{"formula": "C2Ge3Si3Sn2", "sg": "I-4m2", "case": "gallium substitutional on silicon (Ga(Si)) (next to 4 C), 1 out of 15", "xc": "PBEsol", "substitution energy [eV]": -0.67}
{"formula": "Ba2Ge2OY2", "sg": "I4/mmm", "case": "sulfur substitutional on oxygen (S(O)), 1 out of 5", "xc": "SevenNet-l3i5+D3(BJ) (machine-learned potential)", "substitution energy [eV]": 2.18}
{"formula": "Cd3Cl3P", "sg": "Pm", "case": "lithium substitutional on cadmium (Li(Cd)) (site 2 of 3), 1 out of 12", "xc": "HSE06", "remark": "doubtful: it includes the strain energy of another functional's geometry", "substitution energy [eV]": -0.23}
{"formula": "P2Se4Zr5", "sg": "C2/m", "case": "lead substitutional on zirconium (Pb(Zr)) (site 1 of 3), 1 out of 15", "xc": "rVV10", "substitution energy [eV]": 2.91}
{"formula": "Al6Ge5", "sg": "R-3c", "case": "Ni substituting for Al, 1 in 24", "xc": "SOGGA11", "remark": "doubtful: it includes the strain energy of another functional's geometry", "substitution energy [eV]": 1.03}
{"formula": "Cu4TeSe5", "sg": "Pmmn", "case": "Bi substituting for Se (next to 4 Cu), 1 in 20", "xc": "vdW-DF3-opt2", "remark": "doubtful: it includes the strain energy of another functional's geometry", "substitution energy [eV]": 0.96}
{"formula": "MgO4Se", "sg": "I-4", "case": "sulfur substitutional on selenium (S(Se)), 1 out of 8", "xc": "r2SCAN+rVV10", "remark": "doubtful: it includes the strain energy of another functional's geometry", "substitution energy [eV]": -3.56}
{"formula": "BNi2", "sg": "I4/mcm", "case": "antimony substitutional on nickel (Sb(Ni)), 1 out of 16", "xc": "PBEsol", "substitution energy [eV]": 2.63}
{"formula": "ordered PbSe0.5Te0.5", "sg": "R3m", "case": "arsenic substitutional on selenium (As(Se)), 1 out of 7", "xc": "PBEsol", "remark": "doubtful", "substitution energy [eV]": 1.46}
{"formula": "Ba3La4O9", "sg": "R3", "case": "sulfur substitutional on oxygen (S(O)) (site 3 of 3), 1 out of 18", "xc": "r2SCAN", "substitution energy [eV]": 1.63}
{"formula": "PdSiZr", "sg": "Pnma", "case": "gallium substitutional on silicon (Ga(Si)), 1 out of 8", "xc": "HSE06", "substitution energy [eV]": 0.92}
{"formula": "Cl2Ni", "sg": "P6_3mc", "case": "tellurium substitutional on chlorine (Te(Cl)) (site 2 of 2), 1 out of 16", "xc": "rVV10", "substitution energy [eV]": 2.04}
{"formula": "Al3Pt2", "sg": "P-3m1", "case": "lead substitutional on aluminum (Pb(Al)) (11-fold site), 1 out of 27", "xc": "MACE-MPA-0 (machine-learned potential)", "substitution energy [eV]": 2.58}
{"formula": "Se4SnZr", "sg": "Pmn2_1", "case": "tantalum substitutional on zirconium (Ta(Zr)), 1 out of 4", "xc": "HSE06+D3(BJ)", "substitution energy [eV]": 1.67}
{"formula": "Sc3Se", "sg": "Pnma", "case": "In substituting for Sc (14-fold site), 1 in 24", "xc": "r2SCAN+SOC", "remark": "doubtful: it includes the strain energy of another functional's geometry", "substitution energy [eV]": -0.03}
{"formula": "infinite-layer CaCuO2", "case": "bismuth substitutional on calcium (Bi(Ca)), 1 out of 8", "xc": "SOGGA", "substitution energy [eV]": 3.67}
{"formula": "HfTi2GeO8", "sg": "Cm", "case": "In substituting for Ti (5-fold site), 1 in 6", "xc": "HSE06", "substitution energy [eV]": 6.56}
{"formula": "In4GaP3Sb2", "sg": "F222", "case": "Sn substituting for Sb, 1 in 6", "xc": "r2SCAN+SOC", "remark": "doubtful: it includes the strain energy of another functional's geometry", "substitution energy [eV]": 0.89}
{"formula": "NbS", "sg": "P-3m1", "case": "Hf substituting for Nb, 1 in 18", "xc": "r2SCAN+SOC", "substitution energy [eV]": -1.01}
{"formula": "HfMoO4", "sg": "I4_1/amd", "case": "antimony substitutional on molybdenum (Sb(Mo)), 1 out of 4", "xc": "r2SCAN", "remark": "doubtful", "substitution energy [eV]": 2.70}
{"formula": "Al2As3In", "sg": "P1", "case": "carbon substitutional on arsenic (C(As)) (site 6 of 6), 1 out of 12", "xc": "TPSS", "remark": "doubtful: it includes the strain energy of another functional's geometry", "substitution energy [eV]": 2.45}
{"formula": "CdZn2Te3", "sg": "Cc", "case": "Tl substituting for Cd, 1 in 6", "xc": "r2SCAN+D3(BJ)-ATM", "remark": "doubtful: it includes the strain energy of another functional's geometry", "substitution energy [eV]": 1.41}
{"formula": "CoHf6P2", "sg": "P31m", "case": "molybdenum substitutional on hafnium (Mo(Hf)) (14-fold site), 1 out of 18", "xc": "PET-OMAD-S (machine-learned potential)", "substitution energy [eV]": 0.40}
{"formula": "Al7Ca3Mg2", "sg": "C2/m", "case": "mercury substitutional on aluminum (Hg(Al)) (6-fold site), 1 out of 21", "xc": "LDA", "remark": "doubtful: it includes the strain energy of another functional's geometry", "substitution energy [eV]": -0.30}